Calculated properties

A Ga atom (bonded to 5 O; to 4 O without the defect; 2.48 Å from the defect) at interstitial H (charge +1; as a hydroxyl; nearest metals Ga at 2.4 Å, Ga at 2.5 Å, Zn at 2.8 Å, Zn at 2.9 Å and Zn at 3.3 Å) in non-crystalline Ga-Zn oxide of metal composition Ga:Zn = 2:1 was studied in DFT (r2SCAN) (remark: not checked against measurements; a learned potential made the glass; includes a lasting rearrangement of the glass; without the cell's charged background, about 0.2 eV higher per unit of positive charge; with the core hole its sign may differ), where its initial-state contribution to the Ga 1s binding energy shift from the average over Ga atoms in the defect-free film equals 0.21 eV and its initial-state Ga 1s core-level shift (CLS) from the same atom's binding energy in the pristine structure equals -0.11 eV.
aqueous complex formation ([Co(H$_2$O)$_6$]^2+ + C$_3$H$_6$NO$_2$^- = [Co(C$_3$H$_6$NO$_2$)(H$_2$O)$_4$]^+ + 2 H$_2$O) (ligand, in any protonation state: β-alaninate) was studied in r2SCAN-D4/SMD//B3LYP-D4 with no outer waters (remark: the same calculation in ωB97M-V/SMD missed its lab check; the method's mean absolute error on like measurements is 8.8 log units), where its log10 of the stability constant at 25 °C equals 13.2.
Nitrogen displaced off-center from the silicon lattice site in ZrSi$_2$ in Cmcm (4c Si position, closest atom Si at 2.60 Å) was studied in DFT (r2SCAN), where its Ω$_{rel}$ (supercell size: 216 sites) equals 0.6 Å^3, its d$_{min}$(defect–Si) equals 1.84 Å, its off-centre displacement of the N defect atom from its site equals 0.83 Å and its net atomic charge of the N defect atom from Bader analysis equals -2.00 e.
Within DFT (r2SCAN), the C_i–S_Cu defect pair in Cu in Fm$\bar{3}$m (pair at 1.75 Å in a cell of 108 lattice sites, no bridging host atoms, 4 Cu in the first shell of C) is found to have an off-centre shift of sulfur relative to its lattice site of 0.66 Å.
Within r2SCAN+rVV10, monoclinic Hf$_{0.5}$Zr$_{0.5}$O$_2$ (P21/c) with uncompensated O vacancies on 3.12% of O sites (epitaxially strained to the (111) plane of the polar phase at 0% biaxial strain, in its own lowest-energy orientation, single Hf$_{16}$Zr$_{16}$O$_{62}$ SQS) (remark: the monoclinic phase is strongly distorted) is found to have a cell volume per cation of 35.16 Å^3 and an in-plane film stress, averaged over the two in-plane directions (tensile > 0) of 3.5 GPa.
Within ωB97M-V//ωB97X-D3(BJ), the gas-phase dissociative ionization e⁻ + Mn(MeCp)(CO)3 → Mn(MeCp)(CO)2 + CO⁺ + 2 e⁻ (remark: the double hybrid and the other functionals disagree; a ground state's spin is unsure) is found to have a 0 K thermochemical limit for the reaction of 16.04 eV.
The etch step (*Ge)(*Si)GeCl2 + HCl(g) → (*Si)GeCl3 + *GeH (HCl breaking the Ge-Ge back bond; once the site has reacted with 1 HCl) on Cl-covered Si$_{0.5}$Ge$_{0.5}$(100) surface (2×1, 1 Cl on each dimer atom) (at the Ge that starts bonded to Cl at 2.17, Cl at 2.18, Si at 2.41 and Ge at 2.45 Å, whose 2.45 Å bond breaks, 1.22 nm² cell) was studied in r2SCAN+rVV10 (remark: includes the strain of a crowded layer; one random arrangement of the alloy), where its d(Ge–Cl) of the new bond in the product equals 2.16 Å and its d(Ge–H) of the new bond in the product equals 1.53 Å.
aqueous [Zn(C3H4N2)2(H2O)4]²⁺ (octahedral, singlet, ligand bound by 2 ring N, protonated at ring N ×2; ligand, in any protonation state: imidazole) was studied in B3LYP-D4/C-PCM with 12 explicit outer waters, where its average distance between Zn and the coordinating ring N of the ligand equals 2.092 Å, its mean Zn–O(water) bond distance equals 2.203 Å, its hydrogen-bond number N$_{HB}$ (donor: solute, acceptor: outer waters) equals 9 and its total number of HBs accepted from the outer solvating waters equals 2.
Within DFT-PBEsol, wurtzite AlN co-doped with Ca on 4.17% of cation sites and O on 4.17% of anion sites (zero stress, one Al$_{46}$Ca$_2$N$_{46}$O$_2$ special quasirandom structure (SQS)) is found to have an ε$_{11}$^S (static, ⊥ c) of 8.38 and a clamped static relative permittivity along the c axis of 10.20.
The reaction Cl* → Cl(g) (desorption of a radical) at a surface C atom at a step's edge on otherwise H-passivated 4H-SiC(0001) surface with bilayer-high steps (next to an H-covered C atom, in-plane cell area 2.62 nm²) was studied in ωB97M-V//r2SCAN+rVV10 (remark: not checked against measurements), where its calculated desorption energy equals 3.40 eV.
monoclinic (P21/c) ZrO2 with Mn on 3.12% of the cation sites and compensating vacancies on 1.56% of the O sites (stress-free, one quasi-random Zr31MnO63 cell) was studied in r2SCAN+rVV10 (remark: not checked against measurements), where its shortest pseudocubic lattice parameter equals 5.139 Å, its intermediate pseudocubic lattice parameter equals 5.214 Å and its longest pseudocubic axis equals 5.306 Å.
Within hybrid DFT (HSE06), free-standing 2H-WSe$_2$ monolayer with Cd at the W site is found to have a most positive stable charge state of 1 e and a most negative stable charge state of -1 e.
Within hybrid DFT (HSE06), interstitial F in a stack of amorphous SiO$_2$ between Ru(0001) electrodes with 1.1 more O per nm² (interface 1, 8.2 Å from the electrode's outer plane, in the amorphous SiO$_2$ film, 10.5×10¹³ /cm²) (remark: one site in one model; includes another atom's leaving its site; run without spin) is found to have a q at E$_F$ of the electrode of -1 e, a defect-induced gain in Bader electrons of the electrode of -0.50, a shortest interatomic distance from the F atom to a bonded neighbor, Si of 1.57 Å and a net atomic charge of F from Bader analysis of -0.87 e.
Within PBEsol + Boltzmann transport, AlZr$_3$ in Pm$\bar{3}$m (remark: the same calculation in r2SCAN missed its lab check) is found to have an electron mean free path λ at 295 K, from the ρλ product and the phonon-limited resistivity of 4.62 nm and a λ$_e$ (current-weighted, T = 295 K) of 4.96 nm.
Within rev-vdW-DF2, the carbon-depositing step COH* → OH* + C* on the (211) face of rhodium (remark: this method missed its lab check) is found to have an E$_{TS}$ − E$_{IS}$, with the adsorbed reactant as initial state of 0.92 eV.
Within LDA on r2SCAN+rVV10 geometries, Y in place of Hf paired with a vacancy of O at the 180° domain wall on (010) in polar orthorhombic (Pca21) HfO2 (with the tetragonal pattern reversed and the polar layers in register, which is locally Pbca, charge +1, defect at (0, 0, 0) and (0.25, -0.25, -0.25) of the non-polar parent's cell, 3-fold O site, one defect per 53 Å² of wall) (remark: not checked against measurements; the defect partly reverses its neighbours; the defect changes its form as the wall passes; a layer can be half reversed, so the wall's places are only nominal; uncorrected for its images' field, which can attract the wall) is found to have a binding energy between defect and domain wall, E$_b$ > 0 for attraction of -0.052 eV.